Calculated properties

Q: What does GFN1-xTB (tight binding) give for SnSiGe₂ (I4̄2d) (-3% biaxial strain in the (001) plane) (remark: without LO-TO splitting)?
A: The highest zone-center phonon frequency is 380 cm⁻¹.

Q: What does GFN1-xTB (tight binding) give for SnSi₃ (Fmm2) (+2% uniaxial strain along [001]) (remark: without LO-TO splitting)?
A: The highest zone-center phonon frequency is 471 cm⁻¹.

Task: estimate the MACE-MPA-0 (machine-learned potential) result for Fe₂NiPdB₄ (Pm) (remark: without LO-TO splitting).
Answer: highest zone-center phonon frequency 679 cm⁻¹

Q: What does r²SCAN give for B2 RuGa (Pm-3m) (remark: without LO-TO splitting)?
A: The highest zone-center phonon frequency is 219 cm⁻¹.

Q: What does MACE-MPA-0 (machine-learned potential) give for CdZn₃S₂Se₂ (R3m) (remark: without LO-TO splitting)?
A: The highest zone-center phonon frequency is 309 cm⁻¹.

Q: What does MACE-MPA-0+D3(BJ) (machine-learned potential) give for NaPO3 (R-3c) (remark: without LO-TO splitting)?
A: The highest zone-center phonon frequency is 873 cm⁻¹.

Task: estimate the GGA-PBEsol result for Sr2ZrTiO6 (P4/mmm) (remark: without LO-TO splitting).
Answer: highest zone-center phonon frequency 817 cm⁻¹

Task: estimate the MACE-MPA-0 (machine-learned potential) result for AuAg2Sb (P-6m2) (remark: without LO-TO splitting).
Answer: highest zone-center phonon frequency 133 cm⁻¹